Calculated properties

compound; functional; energy per unit interface area [J/m^2]
Sc5Si3/Si(111) interface, with interfacial W; r²SCAN; 0.47
ZrB12/CdS(000-1) interface; r²SCAN; 0.92
Er5Si3/Si(111) interface, with interfacial Pd; r²SCAN; 0.13
CaGe2 on F-terminated diamond(111); r²SCAN; -5.67